Ba₂HfZrO₆ (P4/mmm), N-for-O substitution (N_{O}) (next to 2 Hf), 1 of 18 replaced by DFT (PBEsol) → total spin moment per cell 1.002 Bohr magnetons
Ga₂AlPAs₂ (Imm2), (010) surface, slab thickness = 11.9 Å by DFT (PBEsol) → surface energy γ 0.67 J m⁻²
MoPBr (P63mc), sheet, 1 layer by DFT-LDA → calculated band gap 0.29 eV
BiSbSe₂Te (R3m), isolated sheet, 3L by HSE06 hybrid DFT (remark: doubtful: the run may have ended in a false, metastable or unconverged electronic or spin state) → CBM depth below vacuum 4.64 eV
NaBiSSe (R3m) by DFT (PBEsol) (remark: without LO-TO splitting) → highest-frequency Γ mode without LO–TO splitting 223 1/cm
Sc₃InGa₂N₆ (Cm) by DFT (PBE) → calculated largest spacing between adjacent energy levels near the Fermi level 1.286 eV, calculated energy gap between occupied and unoccupied states 1.286 eV
InGaSb2 (P3m1), (11-20) surface, 8.9 Å film by PET-MAD-S 1.6 (machine-learned potential) → surface energy γ 0.42 J m⁻²
HfZrO₄ (P-4m2), neutral Zr-site vacancy (V_{Zr}), periodic cell with 24 atoms by r2SCAN meta-GGA → average outward displacement of the defect's nearest neighbors 0.021 Å, greatest distance moved by any host atom 0.300 Å